Simulation summary

At the HSE06 level, TlGa(SeO4)2 in C2/m shows a computed E_g of 4.5 eV. According to r2SCAN, Zr6IrAl2 in P-62m has an enthalpy of formation of -0.5 eV atom⁻¹.